Q: What does r2SCAN give for Ra3GaN3 [P63/m, #176]?
A: The shear modulus is 16 GPa and the modulus of elasticity in tension is 42 GPa.

Task: estimate the r2SCAN result for Cu6AuGa3Al4O14 [R3, #146].
Answer: shear modulus 79 GPa and modulus of elasticity in tension 207 GPa

Task: estimate the r2SCAN+rVV10 result for Ca8LaPt6 [R-3, #148].
Answer: shear modulus 26 GPa and modulus of elasticity in tension 67 GPa

Task: estimate the r2SCAN result for delafossite AgRhO2.
Answer: shear modulus 39 GPa and modulus of elasticity in tension 109 GPa